First-principles data

Compound  Symmetry  Case  Theory  Remark  Formation enthalpy [eV per atom]  measured
Li4AgF5  I4/mmm  -  vdW-DF-cx  -  -2.67  -
Sn₂VS₃Se₃  P3m1  -  PBEsol  doubtful: it includes the strain energy of another functional's geometry  -0.46  -
BiMgKH₆  P3m1  -  r²SCAN+D3(BJ)  -  0.08  -
BiSnCuIn  P3m1  -  PBEsol  -  0.06  -
MnEr₂B₂  P4₂/mnm  -  PBE  -  -0.12  -
TiZrGe₂  Pmmn  -  r2SCAN  doubtful: it includes the strain energy of another functional's geometry  -0.55  -
SnSi₃O₈  Immm  -  r2SCAN  -  -2.50  -
cubic CaSiO₃ perovskite  Pm3̄m  -  PBE  -  -2.80  CaSiO3 (wollastonite, P-1): formation enthalpy = -1630 kJ/mol (298 K, derived from reaction equilibria, phase equilibrium experiments)
Pd₄FeDy  P6̄m2  -  PET-OMat-S (machine-learned potential)  -  -0.37  -
PdFe  C2/m  -  PET-OMat-S (machine-learned potential)  -  -0.05  -
ReMoS2Se2  Pm  -  r2SCAN  doubtful: it includes the strain energy of another functional's geometry  -0.55  -
Al2BiBr  Cm  -  r²SCAN+D3(BJ)-ATM  doubtful: it includes the strain energy of another functional's geometry  -0.18  -
Zr₂LaKO₆  I4̄2m  -  RPBE  doubtful: it includes the strain energy of another functional's geometry  -2.99  -
TaMg₂FeO₆  Fm3̄m  -  LDA  doubtful: it includes the strain energy of another functional's geometry  -2.43  -
Al₆Cu₂Ru  P3̄m1  -  rVV10  doubtful: it includes the strain energy of another functional's geometry  -0.22  -
Ga₂InAlO₆  P3̄m1  -  r2SCAN  doubtful: it includes the strain energy of another functional's geometry  -2.24  -
Sn₂CSe₆  C222  -  SCAN  doubtful: it includes the strain energy of another functional's geometry  0.29  -
Pb₂ScSbO₆  Fm3̄m  -  MACE-MPA-0 (machine-learned potential)  -  -2.01  -
GaBiSb₂Te₆  R3m  -  r²SCAN+rVV10  doubtful: it includes the strain energy of another functional's geometry  -0.17  -
MoWN₂  Pmm2  -  PET-OMat-S (machine-learned potential)  -  -0.31  -
SnTaTe₄  -  sheet  PBEsol  -  -0.17  -
Pb₂Ni₄Gd  I4/mcm  -  PBE+U  -  -0.10  -
LiCa2BiO4  P4/mmm  -  MACE-MPA-0 (machine-learned potential)  -  -1.92  -
Hf3TiO8  Pmm2  -  PBE  -  -3.35  -
SbB2As3  P-3m1  -  MACE-MPA-0 (machine-learned potential)  doubtful: it includes the strain energy of another functional's geometry  0.26  -
Pt₂GeSi  P2₁  -  PBE  -  -0.42  -
TlSc₃C  Pm3̄m  -  WC  -  -0.72  -
SbI3  P-31m  -  PBE  doubtful: it includes the strain energy of another functional's geometry  -0.48  SbI3 (BiI3 type, R-3): formation enthalpy = -0.249 eV/atom (298 K)
HfCo₅La₃O₁₄  P1  -  PBE+U  -  -2.49  -
Ni₂CoFe₃B₆  Amm2  -  MACE-MPA-0 (machine-learned potential)  -  -0.29  -
CdS  P6₃mc  -  PET-OMat-S (machine-learned potential)  -  -0.65  CdS (hexagonal, P63mc): formation enthalpy = -161.9 kJ/mol, or -0.839 eV/atom
AlIn₅P₆  Pm  -  WC  doubtful: it includes the strain energy of another functional's geometry  -0.27  -